DFT results

| Formula | Symmetry | Case | Functional | Result |
|---|---|---|---|---|
| Mg4STe3 | Pmm2 | As substituting for S, 1 in 4 | LDA | net spin magnetisation per cell 1 Bohr magnetons; maximum site-projected spin moment 0.672 Bohr magnetons |
| Cs3Li2Br5 | Imm2 | neutral Br vacancy (3-fold site), 30-atom cell | r2SCAN+D4 | net spin magnetisation per cell 1 Bohr magnetons; maximum site-projected spin moment 0.054 Bohr magnetons |
| RbAuF6 | R-3 | neutral F vacancy, 24-atom cell | LDA | net spin magnetisation per cell 1 Bohr magnetons; maximum site-projected spin moment 0.419 Bohr magnetons |
| Mg₂SiO₄ | Cmc2₁, no. 36 | substitutional Nb impurity at the Si site, on 1 of 6 sublattice sites | r²SCAN | net spin magnetisation per cell 1 Bohr magnetons; maximum site-projected spin moment 0.461 Bohr magnetons |
| SiO₂ | Ibam, no. 72 | substitutional H impurity at the O site (site 1 of 2), on 1 of 36 sublattice sites | r²SCAN | net spin magnetisation per cell 1 Bohr magnetons; maximum site-projected spin moment 0.135 Bohr magnetons |
| pyrite-type MgO₂ | - | substitutional In impurity at the Mg site, 6.25% In substitution | MS1 | net spin magnetisation per cell 1 Bohr magnetons; maximum site-projected spin moment 0.422 Bohr magnetons |
| Ba₃SiO₅ | P4̄3m, no. 215 | substitutional Sb impurity at the Si site, on 1 of 4 sublattice sites | AM05 | net spin magnetisation per cell 1 Bohr magnetons; maximum site-projected spin moment 0.195 Bohr magnetons |
| Sr3VSi2O8 | P-3m1 | neutral Sr vacancy (23-fold site), 42-atom cell | r2SCAN+D3(BJ) | net spin magnetisation per cell 7 Bohr magnetons |